Crystal	Space group	Case	Theory	Remark	Formation enthalpy [eV]
Ti6Zr2Si7Ge	Cm, monoclinic	v_Zr^×, 32-site supercell, all Δμ = 0 relative to the elemental phases	r²SCAN	-	3.7
Ni3Ca2P4	P-4m2, tetragonal	v_Ni^× (site 3 of 3), 36-site supercell, all Δμ = 0 relative to the elemental phases	BLYP	doubtful: it includes the strain energy of another functional's geometry	0.9
Ca2Pd4InSn	P-3m1	neutral Ca-on-Sn antisite, 32-atom cell, from the pure elements	HSE06	doubtful: it includes the strain energy of another functional's geometry	0.9
Ti3Sc	Pmmn, orthorhombic	Sc_Ti^× (site 1 of 2), 32-atom simulation cell, Ti-rich chemical potentials	SCAN+rVV10	doubtful: it includes the strain energy of another functional's geometry	0.0
AuPt8	I4/mmm, tetragonal	Au_Pt^× (next to 1 Au and 11 Pt), 27-atom simulation cell, Pt-rich chemical potentials	r2SCAN+SOC	doubtful: it includes the strain energy of another functional's geometry	-0.1
Pd4MgSr2Si3	P-4m2, tetragonal	Mg_Si^× (5-fold site), 40-site supercell, all Δμ = 0 relative to the elemental phases	r2SCAN+SOC	doubtful: it includes the strain energy of another functional's geometry	0.5
Sr3Pd8Au	C2/m	neutral Pd-on-Sr antisite (16-fold site), 36-atom cell, from the pure elements	GGA-PBEsol	-	2.6
SnHf2GeO8	Pmmm, orthorhombic	v_Hf^× (site 2 of 3), 24-site supercell, all Δμ = 0 relative to the elemental phases	TPSS	doubtful: it includes the strain energy of another functional's geometry	16.8
Ir3Sc5	P6_3/mcm, hexagonal	v_Ir^×, 32-atom simulation cell, Sc-rich chemical potentials	HSE06	doubtful: it includes the strain energy of another functional's geometry	-0.2
Mo4SSe3Te4	P1, triclinic	S_Mo^× (next to 2 S, 2 Se and 2 Te), 24-site supercell, all Δμ = 0 relative to the elemental phases	rVV10	doubtful: it relaxed to a cell whose proportions differ from the given one's by over 8%	3.5
Pb2CdSSe2	I4mm	neutral Pb interstitial, 30-atom cell, from the pure elements	LDA	doubtful: it includes the strain energy of another functional's geometry	2.0
Cd6SSe2Te3	C222, orthorhombic	F_i^×, 24-site supercell, all Δμ = 0 relative to the elemental phases	HSE06	doubtful: it includes the strain energy of another functional's geometry	-1.6